{"compound": "clean NiSi(010) surface (indexed in Pnma with b as the shortest axis)", "system": "surface Ni atom (bonded to 4 Si, and to I of the adsorbate; 0.1 Å above the adsorbate-free surface's top heavy atom) beside reacted SiH2I2 (split into SiH2 (on Ni and Si), I (on Ni) and I (on Si)), surface concentration Γ = 0.89 nm⁻²", "method": "PBEsol ΔSCF on r²SCAN+rVV10 geometries", "remark": "its lab check passed, but had no case like this; the thin slab distorts; the surface is metastable, as it has a lower form; other products may be lower", "core-level Ni 2p3/2 binding-energy shift (relative to the substrate's own line) [eV]": -0.80}